DFT results

1. Cd0.8125Zn0.1875Se/MgSe0.8125S0.1875 interface, (001) orientation, at the in-plane lattice constant of InP: HSE06 + SOC conduction-band edge of MgSe0.8125S0.1875 above that of Cd0.8125Zn0.1875Se 1.20 eV, valence-band edge of Cd0.8125Zn0.1875Se above that of MgSe0.8125S0.1875 0.944 eV, calculated band gap of Cd0.8125Zn0.1875Se 1.46 eV, calculated band gap of MgSe0.8125S0.1875 3.61 eV
2. In0.125Al0.1875Ga0.6875As/Ga0.75In0.25As interface, (001) orientation, at the in-plane lattice constant of GaAs: HSE06 + SOC conduction-band edge of Ga0.75In0.25As above that of In0.125Al0.1875Ga0.6875As -0.280 eV, valence-band edge of In0.125Al0.1875Ga0.6875As above that of Ga0.75In0.25As -0.154 eV, calculated band gap of In0.125Al0.1875Ga0.6875As 1.38 eV, calculated band gap of Ga0.75In0.25As 0.950 eV
3. gallium phosphide/In0.0625Al0.9375As0.0625P0.9375 interface, (001) orientation, at the in-plane lattice constant of In0.0625Al0.9375P: HSE06 + SOC conduction-band edge of In0.0625Al0.9375As0.0625P0.9375 above that of GaP -0.418 eV, valence-band edge of GaP above that of In0.0625Al0.9375As0.0625P0.9375 0.542 eV, calculated band gap of GaP 2.07 eV, calculated band gap of In0.0625Al0.9375As0.0625P0.9375 2.20 eV
4. gallium arsenide/Al0.5625Ga0.4375As0.6875Sb0.3125 interface, (001) orientation, at the in-plane lattice constant of GaAs: HSE06 + SOC conduction-band edge of Al0.5625Ga0.4375As0.6875Sb0.3125 above that of GaAs 0.268 eV, valence-band edge of GaAs above that of Al0.5625Ga0.4375As0.6875Sb0.3125 -0.221 eV, calculated band gap of GaAs 1.30 eV, calculated band gap of Al0.5625Ga0.4375As0.6875Sb0.3125 1.35 eV
5. Ba0.5Pb0.5Zr0.5Ti0.5O3/LaScO3 on LaScO3(001): a dielectric-dependent hybrid + SOC (remark: this method failed a lab check: barrier for electrons) conduction-band edge of LaScO3 above that of Ba0.5Pb0.5Zr0.5Ti0.5O3 2.11 eV
6. AlAs/AlAs0.25Sb0.75 on AlAs0.625Sb0.375(001): HSE06 + SOC conduction-band edge of AlAs0.25Sb0.75 above that of AlAs 0.246 eV, valence-band edge of AlAs above that of AlAs0.25Sb0.75 -0.726 eV, calculated band gap of AlAs 1.69 eV, calculated band gap of AlAs0.25Sb0.75 1.21 eV
7. Ge0.25Si0.75/Ge0.625Si0.375 interface, (001) orientation, at the in-plane lattice constant of Si0.25Ge0.75: HSE06 + SOC conduction-band edge of Ge0.625Si0.375 above that of Ge0.25Si0.75 0.361 eV, valence-band edge of Ge0.25Si0.75 above that of Ge0.625Si0.375 -0.195 eV, calculated band gap of Ge0.25Si0.75 0.704 eV, calculated band gap of Ge0.625Si0.375 0.869 eV
8. Al0.5625Ga0.4375N/Al0.125Ga0.875N on GaN(10−10): HSE06 + SOC conduction-band edge of Al0.125Ga0.875N above that of Al0.5625Ga0.4375N -0.437 eV, calculated band gap of Al0.5625Ga0.4375N 4.12 eV, calculated band gap of Al0.125Ga0.875N 3.42 eV